1. surface reaction CH3CH2I_ads → CH2CH2I_ads + H_ads on single-crystal Mo(110): r2SCAN+rVV10//rev-vdW-DF2 (remark: not checked against measurements) ΔrE for separately adsorbed species 0.28 eV
2. the reaction Ru(tmm)(CO)2* → Ru(tmm)(CO)* + CO* on Ru(0001), tmm: trimethylenemethane: optB88-vdW//rev-vdW-DF2 (remark: this method puts whole depositions too far uphill) ΔrE for separately adsorbed species -0.28 eV